First-principles data

formula & space group & system & method & electronic DOS in a window of about ±0.4 eV centered on the Fermi energy [states/eV per atom] \\
\hline
ordered Sn$_{0.1}$Ge$_{0.9}$ & Cm & neutral vacancy on the Ge sublattice (V$_{Ge}$) (site 3 of 9), supercell size: 30 atoms & DFT (PBEsol) & 0.199 \\